First-principles data

DFT-PBEsol gives an isolated W adatom on a pseudomorphic Ru monolayer on Pt(111) (remark: the same calculation in r2SCAN+rVV10 missed its lab check on metal adatoms; the adatom is metastable, as it's lower once it enters or rearranges the surface; the added element's arrangement is assumed) an adatom adsorption energy, E_ads = E(slab+atom) − E(slab) − E(atom) of -8.617 eV. r²SCAN+rVV10 with HSE06 band edges gives an antimony atom occupying a selenium lattice site in Ge4Se3S (P-1) (chemically ordered alloy, 2i position bonded to 3 germanium atoms at 2.57 Å on average, referenced to the pure elemental phases) (remark: not checked against measurements) a formation energy for E_F in the middle of the band gap of 1.33 eV and a most stable charge state with the Fermi level at midgap of -1 e. HISS gives a vacancy on the hafnium sublattice in HfZrO4 (HZO) (Pc) (net magnetization 1 μB (q = -1), 0 μB (q = -2)) (remark: such values missed their lab check) a relaxation energy in charge state -1, from the equilibrium geometry of charge state -2 of 1.66 eV, a S (q = -1, from the q = -2 geometry) of 38, an accepting-mode phonon energy ħΩ for charge state -1, along the -1/-2 configuration coordinate of 40 meV, a relaxation energy in charge state -2, from the equilibrium geometry of charge state -1 of 1.69 eV, a S (q = -2, from the q = -1 geometry) of 37 and an accepting-mode phonon energy ħΩ for charge state -2, along the -1/-2 configuration coordinate of 42 meV. DD-PBE0 on HSE06 geometries gives a hafnium atom occupying a silicon lattice site paired with an oxygen atom occupying a nitrogen lattice site in β-silicon nitride (q = 0, S = 1/2, 3-fold coordinated N site with a mean Si–N distance of 1.73 Å, approximate Cs symmetry) (remark: this charge is never the stable one) a total spin population on the Hf atoms of 0.47 electrons, a total spin population on the N atoms of 0.26 electrons, a total spin population on the O atoms of 0.03 electrons and a total spin population on the Si atoms of 0.24 electrons.